palladium monogermanide (space group P2<sub>1</sub>3) by r²SCAN+SOC => density of states N(E) averaged over approximately E<sub>F</sub> ± 0.2 eV 0.305 states/eV per atom